Computed values

triclinic BaSr3Sn2Te6 (P1) | PBEsol | volume 36 Å³/atom
YHfNi (P4/nmm) | MACE-MPA-0 (machine-learned potential) | volume 22 Å³/atom
rhombohedral RuRh4 (R-3m) | PBEsol | volume 13 Å³/atom
monoclinic Li2MgSnSe2S2 (Pc) | r2SCAN | volume 24 Å³/atom